Computed values

FeTa2O6 [P42/mnm] by r2SCAN (remark: the magnetic order is undecided) => net moment 0.44 μB per atom